DFT results

tetragonal GaAlSb₂ (P-4m2), Pt atom occupying an Al lattice site (Pt_Al), ordered alloy / r2SCAN+rVV10 (remark: this charge state isn't settled) / r_min(Pt–Sb), charge state q = 0: 2.57 Å / Pt displacement from the ideal lattice site, charge state 0: 0.12 Å / r_min(Pt–Sb), charge state q = -1: 2.57 Å / Pt displacement from the ideal lattice site, charge state -1: 0.08 Å